Simulation summary

Formula; Symmetry; Method; Result
ZnLaPt; P4/nmm; r2SCAN+SOC; cell volume per atom 21.9 A^3/atom
Au₄PdSn₃; Pmm2; GGA-PBEsol; lowest optical phonon frequency at Γ (imaginary shown as negative) 22.24 cm⁻¹